Calculated properties

SiGe (space group P63mc), -0.5% biaxial strain in the (10-10) plane | LMBJ | calculated smallest direct gap 1.198 eV
BrTeY (space group Pmmn), +2% equibiaxial strain in (001) | evGW0@PBEsol | calculated smallest direct gap 2.881 eV
Al₄As₃In₃P₄ (space group R3m), P = 2 GPa | DD-r2SCANH | calculated smallest direct gap 2.133 eV
Li2Tl2STe3 (space group C2), -1% biaxial strain in the (001) plane | DD-r2SCANH+SOC | calculated smallest direct gap 1.388 eV
ordered K₀.₅Na₀.₅LiSe (space group P4mm) | r2SCAN0 | calculated smallest direct gap 4.221 eV | median optical transition energy 7.994 eV
Cl₂IIn (space group C2/m) | LDA | calculated smallest direct gap 2.364 eV
alpha-GeTe (space group R3m) | LDA | calculated smallest direct gap 0.770 eV
O₄SbSc (space group Cmmm), -2% equibiaxial strain in (010) | SCAN | calculated smallest direct gap 2.751 eV